Within DFT (r2SCAN), the (0001) surface of IrPt3Sb8 (R-3) (3.7 Å film) is found to have a density of states within about 0.2 eV of the Fermi level of 0.438 states/eV per atom.
Within DD-r2SCANH, neutral interstitial nitrogen in ordered In$_{0.125}$Al$_{0.875}$N (Cm, monoclinic) (calculated in a cell of 32 atoms) is found to have a theoretical gap between filled and empty levels of 3.002 eV, a net spin moment of the cell of 1 μB and a largest spin moment on one atom of 0.508 μB.
Neutral hydrogen at an interstitial site in AlAs$_6$GaIn$_4$ (Pm, monoclinic) (calculated in a cell of 24 atoms) was studied in DFT (PBEsol), where its theoretical gap between filled and empty levels equals 0.000 eV.
Within DD-r2SCANH, ClSbSe (P2$_1$/m, monoclinic) is found to have a theoretical band gap of 1.61 eV.
Within HSE12, NiAuIn4 (P4/mmm) is found to have a density of states within about 0.2 eV of the Fermi level of 0.282 states/eV per atom.
The (100) surface of Nb6WRh (I4/mmm) (4.6 Å film) was studied in hybrid DFT (HSE06) (remark: doubtful: it includes the strain energy of another functional's geometry), where its surface energy equals 2.55 J/m².
CdPb$_2$STe$_2$(11-20) surface (P-3m1, trigonal) (8.7 Å thin film) was studied in hybrid DFT (HSE06), where its theoretical smallest direct gap equals 1.878 eV.
MgSiSr(100) surface (Pnma, orthorhombic) (7.7 Å thin film) was studied in HSE12s, where its theoretical band gap equals 0.34 eV.